DFT results

At the r2SCAN+rVV10 level, a surface Ru atom (bonded to O and 9 Ru, and to Ru of the adsorbate; 1.1 Å below the adsorbate-free surface's top heavy atom; one of 3 alike) beside the adsorbed product of the step Ru(EtCp)2 → Ru(EtCp)* + EtCp* on (0001) face of ruthenium with 25% of its hcp hollows filled by oxygen in a 2×2 superstructure (surface concentration Γ = 0.99 nm⁻²) (remark: the product may have lower forms) shows a r(Ru-O) of 1.97 Å, a shortest Ru-Ru bond distance of 2.53 Å, a longest Ru-Ru bond distance of 2.90 Å and a bond length from surface Ru to adsorbate Ru of 2.98 Å.